DFT results

Q: What does PBEsol give for SiGe/Si with Al–P pairs at +1% strain?
A: The magnitude of the barrier strain is 1.19 %.

Task: estimate the PBEsol result for a layer of AlAs on −0.5%-strained InAs, starting with the cation plane.
Answer: magnitude of the barrier strain 6.72 %

Q: What does PBEsol give for AlGaAsSb on Ga3InAs4 at +1% strain, cation first, with Te–Zn pairs?
A: The magnitude of the barrier strain is 1.30 %.

Task: estimate the PBEsol result for a layer of GaInAsSb on −1.2%-strained InAs, starting with the cation plane.
Answer: magnitude of the barrier strain 1.32 %

Task: estimate the PBEsol result for the Si3Ge5-on-Ge heterostructure at a strain of −0.1%.
Answer: magnitude of the barrier strain 1.52 %

Task: estimate the PBEsol result for a layer of InP on −1%-strained AlGa3Sb4, starting with the cation plane.
Answer: magnitude of the barrier strain 3.13 %

Task: estimate the PBEsol result for a layer of CdS on +1%-strained Ga3InAs4, starting with the cation plane.
Answer: magnitude of the barrier strain 0.00717 %

Q: What does PBEsol give for a layer of GaAs on −1%-strained Ga3InAs4, starting with the cation plane?
A: The magnitude of the barrier strain is 0.867 %.